DFT results

| crystal | case | functional | remark | result |
|---|---|---|---|---|
| complex formation equilibrium [Bi(H₂O)₈]³⁺ + C₂H₇NO ⇄ [Bi(C₂H₈NO)(OH)(H₂O)₅]³⁺ + 2 H₂O in aqueous medium | ligand, in any protonation state: ethanolamine | ωB97M-V/SMD//B3LYP-D4 with 12 explicit outer waters | this method missed its lab check; the method's mean absolute error on like measurements is 1.8 log units | common logarithm of the equilibrium binding constant at 25 °C 5.1; ΔG°_rxn(25 °C) -29.2 kJ mol⁻¹ |
| reaction of [Sr(H₂O)₉]²⁺ with SO₄²⁻ in water to give [Sr(SO₄)(H₂O)₇] and 2 H₂O | ligand, in any protonation state: sulfate | ωB97M-V/SMD//B3LYP-D4 with 12 explicit outer waters | this method missed its lab check; the method's mean absolute error on like measurements is 1.8 log units | common logarithm of the equilibrium binding constant at 25 °C 0.6; ΔG°_rxn(25 °C) -3.6 kJ mol⁻¹ |
| reaction of [Al(C₂H₃O₂)(H₂O)₅]²⁺ with C₂H₃O₂⁻ in water to give [Al(C₂H₃O₂)₂(H₂O)₄]⁺ and H₂O | ligand, in any protonation state: acetate | ωB97M-V/SMD//B3LYP-D4 with no outer waters | this method missed its lab check; the method's mean absolute error on like measurements is 8.1 log units | common logarithm of the equilibrium binding constant at 25 °C 10.6; ΔG°_rxn(25 °C) -60.5 kJ mol⁻¹ |
| the aqueous equilibrium [Al(HO2)(H2O)5]²⁺ + HO2⁻ ⇌ [Al(HO2)2(H2O)4]⁺ + H2O | ligand, in any protonation state: peroxide | ωB97M-V/SMD//B3LYP-D4 with 12 explicit outer waters | this method missed its lab check; the method's mean absolute error on like measurements is 1.8 log units | common logarithm of the equilibrium binding constant at 25 °C 2.9; ΔG°_rxn(25 °C) -16.3 kJ mol⁻¹ |
| reaction [Zn(H₂O)₆]²⁺ + C₅H₅N ⇌ [Zn(C₅H₅N)(H₂O)₅]²⁺ + H₂O in aqueous solution | ligand, in any protonation state: pyridine | PBE0-D3(BJ)/SMD//B3LYP-D4 with 12 explicit outer waters | the same calculation in ωB97M-V/SMD missed its lab check; the method's mean absolute error on like measurements is 2.2 log units | common logarithm of the equilibrium binding constant at 25 °C 3.8 |
| substitution of H₂PO₄⁻ for H₂O in aqueous [Y(H₂O)₈]³⁺ to form [Y(H₂PO₄)(H₂O)₇]²⁺ | ligand, in any protonation state: phosphate | LC-ωPBE-D3(BJ)/SMD//B3LYP-D4 with no outer waters | the same calculation in ωB97M-V/SMD missed its lab check; the method's mean absolute error on like measurements is 8.8 log units | common logarithm of the equilibrium binding constant at 25 °C 5.9 |
| the aqueous equilibrium [Al(H2O)6]³⁺ + C2H4O7P2⁴⁻ ⇌ [Al(C2H5O7P2)(OH)(H2O)3]⁻ + 2 H2O | ligand, in any protonation state: 1-hydroxyethane-1,1-diphosphonate | r2SCAN-D4/SMD//B3LYP-D4 with no outer waters | the same calculation in ωB97M-V/SMD missed its lab check; the method's mean absolute error on like measurements is 8.8 log units | common logarithm of the equilibrium binding constant at 25 °C 50.2 |
| F⁻ coordination to aqueous [MnF₃(H₂O)₃] forming [MnF₄(H₂O)₂]⁻ with loss of H₂O | - | ωB97M-V/SMD//B3LYP-D4 with no outer waters | this method missed its lab check; the method's mean absolute error on like measurements is 8.1 log units | common logarithm of the equilibrium binding constant at 25 °C 15.0; ΔG°_rxn(25 °C) -85.9 kJ mol⁻¹ |
| reaction of [Co(H₂O)₆]²⁺ with H₂PO₂⁻ in water to give [Co(H₂PO₂)(H₂O)₅]⁺ and H₂O | ligand, in any protonation state: hypophosphite | r2SCAN-D4/SMD//B3LYP-D4 with 12 explicit outer waters | the same calculation in ωB97M-V/SMD missed its lab check; the method's mean absolute error on like measurements is 1.9 log units | common logarithm of the equilibrium binding constant at 25 °C 3.2 |
| the aqueous equilibrium [Cd(H2O)7]²⁺ + NH2OH ⇌ [Cd(NH2OH)(H2O)5]²⁺ + 2 H2O | ligand, in any protonation state: hydroxylamine | r2SCAN-D4/SMD//B3LYP-D4 with no outer waters | the same calculation in ωB97M-V/SMD missed its lab check; the method's mean absolute error on like measurements is 8.8 log units | common logarithm of the equilibrium binding constant at 25 °C 1.8 |
| aqueous-phase ligand exchange [Cu(H₂O)₄]⁺ + C₅HF₆O₂⁻ → [Cu(C₅HF₆O₂)(H₂O)₂] + 2 H₂O | ligand, in any protonation state: hexafluoroacetylacetonate | ωB97M-V/SMD//B3LYP-D4 with 12 explicit outer waters | this method missed its lab check; the method's mean absolute error on like measurements is 1.8 log units | common logarithm of the equilibrium binding constant at 25 °C 3.0; ΔG°_rxn(25 °C) -17.3 kJ mol⁻¹ |
| the aqueous equilibrium [In(H2O)6]³⁺ + C2H3N4⁻ ⇌ [In(C2H4N4)(OH)(H2O)4]²⁺ + H2O | ligand, in any protonation state: 3-amino-1,2,4-triazole | r2SCAN-D4/SMD//B3LYP-D4 with 12 explicit outer waters | the same calculation in ωB97M-V/SMD missed its lab check; the method's mean absolute error on like measurements is 1.9 log units | common logarithm of the equilibrium binding constant at 25 °C 11.7 |
| substitution of CHO₂⁻ for H₂O in aqueous [Fe(H₂O)₆]³⁺ to form [Fe(CH₂O₂)(OH)(H₂O)₄]²⁺ | ligand, in any protonation state: formate | ωB97M-V/C-PCM//B3LYP-D4 with no outer waters | the same calculation in ωB97M-V/SMD missed its lab check | common logarithm of the equilibrium binding constant at 25 °C 22.2 |
| complexation reaction [HfF₃(H₂O)₅]⁺ + F⁻ → [HfF₄(H₂O)₂] + 3 H₂O in water | - | r2SCAN-D4/SMD//B3LYP-D4 with no outer waters | the same calculation in ωB97M-V/SMD missed its lab check; the method's mean absolute error on like measurements is 8.8 log units; a structure keeps a stray imaginary mode | common logarithm of the equilibrium binding constant at 25 °C 24.7 |
| aqueous equilibrium [HfCl2(H2O)5]²⁺ + Cl⁻ ⇌ [HfCl3(H2O)5]⁺ | - | ωB97M-V/SMD//B3LYP-D4 with no outer waters | this method missed its lab check; the method's mean absolute error on like measurements is 8.1 log units | common logarithm of the equilibrium binding constant at 25 °C 7.2; ΔG°_rxn(25 °C) -41.1 kJ mol⁻¹ |
| the aqueous equilibrium [Co(H2O)6]²⁺ + C5H5N ⇌ [Co(C5H5N)(H2O)5]²⁺ + H2O | ligand, in any protonation state: pyridine | ωB97M-V/SMD//B3LYP-D4 with no outer waters | this method missed its lab check; the method's mean absolute error on like measurements is 8.1 log units | common logarithm of the equilibrium binding constant at 25 °C 2.0; ΔG°_rxn(25 °C) -11.2 kJ mol⁻¹ |
| [In(H₂O)₆]^3+ + SO₃^2- = [In(SO₃)(H₂O)₅]^+ + H₂O (aqueous) | ligand, in any protonation state: sulfite | ωB97M-V/SMD//B3LYP-D4 with no outer waters | this method missed its lab check; the method's mean absolute error on like measurements is 8.1 log units | common logarithm of the equilibrium binding constant at 25 °C 24.5; ΔG°_rxn(25 °C) -139.7 kJ mol⁻¹ |
| substitution of Cl⁻ for H₂O in [CrCl₂(H₂O)₄]⁺ to form [CrCl₃(H₂O)₃] in aqueous solution | - | PBE0-D3(BJ)/SMD//B3LYP-D4 with 12 explicit outer waters | the same calculation in ωB97M-V/SMD missed its lab check; the method's mean absolute error on like measurements is 2.2 log units | common logarithm of the equilibrium binding constant at 25 °C -3.0 |
| aqueous complexation of [Ga(H₂O)₆]³⁺ with the dianion C₆H₄O₂²⁻ yielding [Ga(C₆H₄O₂)(H₂O)₄]⁺ plus 2 H₂O | ligand, in any protonation state: catecholate | PBE0-D3(BJ)/SMD//B3LYP-D4 with 12 explicit outer waters | the same calculation in ωB97M-V/SMD missed its lab check; the method's mean absolute error on like measurements is 2.2 log units | common logarithm of the equilibrium binding constant at 25 °C 21.6 |
| Cl⁻ coordination to aqueous [CoCl₂(H₂O)₄] forming [CoCl₃(H₂O)₃]⁻ with loss of H₂O | - | LC-ωPBE-D3(BJ)/SMD//B3LYP-D4 with no outer waters | the same calculation in ωB97M-V/SMD missed its lab check; the method's mean absolute error on like measurements is 8.8 log units | common logarithm of the equilibrium binding constant at 25 °C 4.6 |
| the aqueous equilibrium [Pb(H2O)6]²⁺ + C6H4N3⁻ ⇌ [Pb(C6H4N3)(H2O)5]⁺ + H2O | ligand, in any protonation state: benzotriazole | LC-ωPBE-D3(BJ)/SMD//B3LYP-D4 with no outer waters | the same calculation in ωB97M-V/SMD missed its lab check; the method's mean absolute error on like measurements is 8.8 log units | common logarithm of the equilibrium binding constant at 25 °C 6.0 |
| [Ga(H₂O)₆]3+ + C₆H₄NO₂- = [Ga(C₆H₄NO₂)(H₂O)₄]2+ + 2 H₂O (aqueous) | ligand, in any protonation state: picolinate | r2SCAN-D4/SMD//B3LYP-D4 with no outer waters | the same calculation in ωB97M-V/SMD missed its lab check; the method's mean absolute error on like measurements is 8.8 log units | common logarithm of the equilibrium binding constant at 25 °C 19.6 |
| the aqueous equilibrium [Cu(H2O)6]²⁺ + C3H5O3⁻ ⇌ [Cu(C3H5O3)(H2O)4]⁺ + 2 H2O | ligand, in any protonation state: L-lactate | PBE0-D3(BJ)/SMD//B3LYP-D4 with no outer waters | the same calculation in ωB97M-V/SMD missed its lab check; the method's mean absolute error on like measurements is 8.8 log units | common logarithm of the equilibrium binding constant at 25 °C 8.8 |
| the aqueous equilibrium [Co(H2O)6]²⁺ + C2H3N4⁻ ⇌ [Co(C2H3N4)(H2O)5]⁺ + H2O | ligand, in any protonation state: 3-amino-1,2,4-triazole | r2SCAN-D4/SMD//B3LYP-D4 with 12 explicit outer waters | the same calculation in ωB97M-V/SMD missed its lab check; the method's mean absolute error on like measurements is 1.9 log units | common logarithm of the equilibrium binding constant at 25 °C 8.5 |
| substitution of Cl⁻ for H₂O in [CdCl(H₂O)₅]⁺ to form [CdCl₂(H₂O)₄] in aqueous solution | - | PBE0-D3(BJ)/SMD//B3LYP-D4 with no outer waters | the same calculation in ωB97M-V/SMD missed its lab check; the method's mean absolute error on like measurements is 8.8 log units | common logarithm of the equilibrium binding constant at 25 °C 8.6 |
| aqueous equilibrium [PbF3]⁻ + F⁻ ⇌ [PbF4]²⁻ | - | LC-ωPBE-D3(BJ)/SMD//B3LYP-D4 with no outer waters | the same calculation in ωB97M-V/SMD missed its lab check; the method's mean absolute error on like measurements is 8.8 log units | common logarithm of the equilibrium binding constant at 25 °C -0.1 |
| [Ga(H₂O)₆]3+ + C₅HF₆O₂- = [Ga(C₅HF₆O₂)(H₂O)₄]2+ + 2 H₂O (aqueous) | ligand, in any protonation state: hexafluoroacetylacetonate | PBE0-D3(BJ)/SMD//B3LYP-D4 with no outer waters | the same calculation in ωB97M-V/SMD missed its lab check; the method's mean absolute error on like measurements is 8.8 log units | common logarithm of the equilibrium binding constant at 25 °C 9.9 |
| the aqueous equilibrium [VF4(H2O)2]⁻ + F⁻ ⇌ [VF5(H2O)]²⁻ + H2O | - | PBE0-D3(BJ)/SMD//B3LYP-D4 with no outer waters | the same calculation in ωB97M-V/SMD missed its lab check; the method's mean absolute error on like measurements is 8.8 log units | common logarithm of the equilibrium binding constant at 25 °C 8.8 |
| [In(H₂O)₆]3+ + C₃H₆NO₂- = [In(C₃H₆NO₂)(H₂O)₄]2+ + 2 H₂O (aqueous) | ligand, in any protonation state: L-alaninate | ωB97M-V/SMD//B3LYP-D4 with no outer waters | this method missed its lab check; the method's mean absolute error on like measurements is 8.1 log units | common logarithm of the equilibrium binding constant at 25 °C 19.0; ΔG°_rxn(25 °C) -108.2 kJ mol⁻¹ |
| [Ru(H₂O)₆]3+ + C₃H₆NO₂- = [Ru(C₃H₆NO₂)(H₂O)₄]2+ + 2 H₂O (aqueous) | ligand, in any protonation state: β-alaninate | ωB97M-V/C-PCM//B3LYP-D4 with no outer waters | the same calculation in ωB97M-V/SMD missed its lab check | common logarithm of the equilibrium binding constant at 25 °C 40.2 |
| the aqueous equilibrium [Fe(H2O)6]³⁺ + C2H3O2⁻ ⇌ [Fe(C2H3O2)(H2O)5]²⁺ + H2O | ligand, in any protonation state: acetate | PBE0-D3(BJ)/SMD//B3LYP-D4 with 12 explicit outer waters | the same calculation in ωB97M-V/SMD missed its lab check; the method's mean absolute error on like measurements is 2.2 log units | common logarithm of the equilibrium binding constant at 25 °C 4.0 |
| substitution of C₂H₃O₂⁻ for H₂O in aqueous [Ga(H₂O)₆]³⁺ to form [Ga(C₂H₃O₂)(H₂O)₅]²⁺ | ligand, in any protonation state: acetate | PBE0-D3(BJ)/SMD//B3LYP-D4 with 12 explicit outer waters | the same calculation in ωB97M-V/SMD missed its lab check; the method's mean absolute error on like measurements is 2.2 log units; a structure keeps a stray imaginary mode | common logarithm of the equilibrium binding constant at 25 °C 5.3 |